## rock salt BaS, at a pressure of 4 GPa
DFT-PBEsol results
Poisson's ratio (Voigt–Reuss–Hill average): 0.301
longitudinal acoustic velocity (polycrystalline average): 4.657 km/s
aggregate shear-wave velocity V_S: 2.484 km/s
Θ_D (elastic): 267.0 K